crystal; space group; case; method; remark; result; observed
monoclinic ordered PdSi0.5Ge0.5; P2_1, #4; -; PBEsol; -; electronic density of states near the Fermi level (within about 0.2 eV) 0.306 states/eV per atom; -
trigonal ordered AlAs0.5P0.5; P3m1, #156; neutral As monovacancy (V_As) (site 2 of 3), relative to the pure elements, supercell of 48 atoms; LDA; doubtful; defect formation energy 3.73 eV; -
trigonal CoNiCu(11-20) surface; P3m1, #156; thickness t = 6.3 Å; PBE; -; "electronic density of states near the Fermi level (within about 0.2 eV) 1.150 states/eV per atom; electron spin polarization in an energy window around E_F -70.62 %; maximum spin magnetic moment on a single atom 1.875 μ_B"; -
PbHgTe2; P3m1; sheet, 3 layers; r2SCAN+D3(BJ); -; "mean nearest-neighbour (NN) spacing 2.891 Å; geometric thickness (center to center of the outermost atoms) 22.27 Å; average interlayer distance d 8.471 Å"; -
Zn2SSe; P63mc; N substituting for S, 1 in 8; PET-OMat-S+D3(BJ) (machine-learned potential); -; energy of substitution 2.65 eV; -
monoclinic ordered GeS0.5Se0.5; P2_1/m, #11; -; rev-vdW-DF2; -; E_form -0.32 eV/atom; -
ScZnSi; P-6m2; neutral H interstitial, 36-atom cell; r2SCAN; -; electronic density of states near the Fermi level (within about 0.4 eV) 0.383 states/eV per atom; -
hexagonal BaCuP; P6_3/mmc, #194; -; PBE; -; computed electronic band gap 0.00 eV; -
HfWN2; P-6; -; PBEsol; doubtful: it includes the strain energy of another functional's geometry; E_form -1.19 eV/atom; -
tetragonal CuAuSn; I4/mmm, #139; neutral Au monovacancy (V_Au), relative to the pure elements, supercell of 30 atoms; LDA; doubtful: it includes the strain energy of another functional's geometry; defect formation energy 1.25 eV; -
ScZnAlO4; R3m; (11-20) surface, 4.8 Å film; LDA; -; electron affinity χ 3.10 eV; -
monoclinic ordered Zr0.5Ti0.5GeSi; C2, #5; Cu at the Si position (Cu_Si) (14-fold site), substitution level 1/12; PBEsol; -; "unit-cell edge length a 5.020 Å; b-axis length 8.559 Å; lattice parameter c 5.094 Å; doped-site bond distance d_avg, averaged over the 14 nearest neighbours 2.910 Å; change in average atomic volume 0.249 %"; -
orthorhombic TiTaAl4(010) surface; Amm2, #38; thickness t = 5.9 Å; PBE; -; workfunction 4.30 eV; -
trigonal Sn3Ge5CSi3; P3m1, #156; Al at the Ge position (Al_Ge) (site 5 of 5), 20% Al doping; rev-vdW-DF2; -; "unit-cell edge length a 3.998 Å; lattice parameter c 20.17 Å; change in average atomic volume 1.447 %"; -
orthorhombic HfTiN(010) surface; Cmmm, #65; thickness t = 15.0 Å; PBE; -; electronic density of states near the Fermi level (within about 0.2 eV) 0.749 states/eV per atom; -
rhombohedral AgSnSe2; R-3m, #166; Sb at the Sn position (Sb_Sn), substitution level 1/7; PBEsol; -; energy of substitution 0.43 eV; -
trigonal NiTeSe; P3m1, #156; neutral Se monovacancy (V_Se), relative to the pure elements, supercell of 27 atoms; PET-OMat-S (machine-learned potential); -; defect formation energy 0.96 eV; -
1T-HfS2; -; freestanding sheet, 3L; PBE+D3(BJ); -; cleavage energy E_cl 0.43 J m-2; -
monoclinic YSc5N6(100) surface; C2/m, #12; thickness t = 14.6 Å; PBE; -; workfunction 3.26 eV; -
orthorhombic Al3As2P; Cmc2_1, #36; -; PET-OMat-S (machine-learned potential); -; bulk elastic modulus 71 GPa; -
rhombohedral Na; R-3m, #166; -; PBEsol; -; ρ_0λ along c 13.95 10⁻¹⁶ Ω m²; -
SiO2; -; (100)-oriented slab, ~8 Å thick, outermost O replaced by Se; LDA; -; electron affinity χ 2.06 eV; -
monoclinic ordered Cd0.5Zn0.5O(010) surface; Cm, #8; thickness t = 8.5 Å; r2SCAN; -; surface energy σ 0.96 J m-2; -
monoclinic WAs2(100) surface; C2/m, #12; thickness t = 4.0 Å; r2SCAN; -; electronic density of states near the Fermi level (within about 0.2 eV) 0.565 states/eV per atom; -
hexagonal RbC8(10-10) surface; P6/mmm, #191; thickness t = 17.1 Å; PBE; -; electronic density of states near the Fermi level (within about 0.2 eV) 0.399 states/eV per atom; -
Co3Ge2; P-6m2; (11-20) surface, 5.8 Å film; PBE; -; total magnetic moment per atom 0.54 μ_B/atom; -
FeNiB2; Pmn21; (100) surface, 4.6 Å film; PBE; doubtful; surface energy σ 2.94 J m-2; -
Ge2PBr; Pmn21; -; rSCAN; doubtful; average electron effective mass 0.42 m_0; -
monoclinic ThTe3; P2_1/m, #11; freestanding sheet, layer count 1; r2SCAN+rVV10; -; computed electronic band gap 1.06 eV; -
monoclinic InGaS3; Cc, #9; -; PBE; doubtful; hole effective mass (harmonic mean over directions) 0.696 m_0; -
GaP(110) surface; -; thickness t = 5.8 Å; PBE; -; ionization potential 5.42 eV; ionisation energy 5.98 eV (single crystal, (110) face, 1x1 surface)
orthorhombic BaTiO3; -; neutral Ti monovacancy (V_Ti), 30 atoms per supercell; PBEsol; -; "net spin magnetisation per cell 4 μ_B; maximum spin magnetic moment on a single atom 0.374 μ_B"; -